Calculated properties

GeSi₆C (R3m, no. 160), +1.6% uniaxial strain parallel to [11̄00]; DFT-r2SCAN; density of states N(E) averaged over approximately E_F ± 0.2 eV 0.036 states/eV per atom; energy relative to the unstrained structure 2.351 meV atom⁻¹; tension-positive uniaxial stress 2.591 GPa
TiMoGe₄ (F222, no. 22); TM; density of states N(E) averaged over approximately E_F ± 0.2 eV 0.508 states/eV per atom
Mo₄AlC₂As (P6̄m2, no. 187); HISS+SOC; density of states N(E) averaged over approximately E_F ± 0.2 eV 0.539 states/eV per atom
CsZn₄BiAs₂ (P4/mmm, no. 123), -2% uniaxial strain parallel to [001]; DFT-r2SCAN; density of states N(E) averaged over approximately E_F ± 0.2 eV 0.066 states/eV per atom; energy relative to the unstrained structure 1.352 meV atom⁻¹; tension-positive uniaxial stress -0.856 GPa
CdTi₄SnC₂ (P6̄m2, no. 187); DFT-PBEsol; density of states N(E) averaged over approximately E_F ± 0.2 eV 0.417 states/eV per atom; Hill shear modulus 89.99 GPa; VRH Young's modulus 221.6 GPa; second-order elastic constant C11 287.8 GPa; second-order elastic constant C12 80.14 GPa; second-order elastic constant C13 63.08 GPa
PtAl₅ (P3̄m1, no. 164); HSE12s; density of states N(E) averaged over approximately E_F ± 0.2 eV 0.285 states/eV per atom
Ca₂Pd₃Si (R3̄m, no. 166), +2% biaxial strain in (112̄0), no Poisson relaxation; DFT-r2SCAN; density of states N(E) averaged over approximately E_F ± 0.2 eV 0.277 states/eV per atom; energy relative to the unstrained structure 10.79 meV atom⁻¹; average in-plane normal stress (+ tensile, − compressive) 4.468 GPa
Si2CGe (P63mc); LAK; density of states N(E) averaged over approximately E_F ± 0.2 eV 0.114 states/eV per atom
PdAu₂Sn₄ (R3̄m, no. 166); HISS+SOC; density of states N(E) averaged over approximately E_F ± 0.2 eV 0.341 states/eV per atom
Ge₂Si₃C₃ (P3m1, no. 156), [112̄0]–[11̄00] shear strain: +3%; DFT (LDA); density of states N(E) averaged over approximately E_F ± 0.2 eV 0.241 states/eV per atom; energy relative to the unstrained structure 4.501 meV atom⁻¹; shear stress 3.584 GPa
TiVN (P4/nmm, no. 129); SOGGA; density of states N(E) averaged over approximately E_F ± 0.2 eV 0.466 states/eV per atom
BaAgBi (P6̄m2, no. 187); DFT-PBEsol; density of states N(E) averaged over approximately E_F ± 0.2 eV 0.186 states/eV per atom; Fermi velocity averaged over the Fermi surface 2.688 10⁵ m/s; Hill shear modulus 22.42 GPa; VRH Young's modulus 56.74 GPa; second-order elastic constant C11 91.27 GPa; second-order elastic constant C12 40.61 GPa